We ran r2SCAN+rVV10 on Zr4ZnGa10Al in Pmm2, #25 and found that its rigidity modulus is 82 GPa and its Young's modulus is 198 GPa.